First-principles data

- Ba3Ge2N2(2 0 -1) surface (space group P21/m): RPBE adsorption energy of N2 by RPBE -0.30 eV